Simulation summary

4H-silicon carbide (space group P6_3mc), N(C)-N(i), at the h site of C, total magnetic moment 1 μ_B for q = +1 and 0 μ_B for q = 0, metastable configuration for q = +1; DD-r2SCAN (remark: such values missed their lab check); relaxation energy (charge +1, from the geometry of charge 0): 0.50 eV; Huang Rhys factor (charge +1, from the geometry of charge 0): 7.0; effective phonon energy (charge +1, along the +1/0 configuration coordinate): 66 meV; relaxation energy (charge 0, from the geometry of charge +1): 0.55 eV; Huang Rhys factor (charge 0, from the geometry of charge +1): 7.2; effective phonon energy (charge 0, along the +1/0 configuration coordinate): 71 meV